## C on O's site with added H near the interface of amorphous Al2O3 on amorphous InGaZn4O7, 1.9 Å into the amorphous InGaZn4O7 from interface 1
TASK results
remark: one site in one model; a metastable level in HSE06; the glass itself may hold the carrier; the passivant doesn't stay bonded at the defect; includes a wider rearrangement of the stack; the same calculation in HSE06 missed its lab check
thermodynamic transition level ε(+4/+3) relative to the valence band maximum of amorphous InGaZn$_4$O$_7$: 0.58 eV
thermodynamic transition level ε(+1/0) relative to the valence band maximum of amorphous InGaZn$_4$O$_7$: 0.86 eV

## interstitial oxygen near the interface between amorphous HfO$_2$ and the underlying amorphous InGaZn$_4$O$_7$, 0.1 Å into the amorphous HfO2 from interface 2, bonded to 1 O at charge +2, bonded to 2 Hf + 1 In at charge -2
HISS results
remark: one site in one model; the same calculation in HSE06 missed its lab check
thermodynamic transition level ε(+2/+1) relative to the valence band maximum of amorphous InGaZn$_4$O$_7$: 1.27 eV
thermodynamic transition level ε(+1/0) relative to the valence band maximum of amorphous InGaZn$_4$O$_7$: 2.03 eV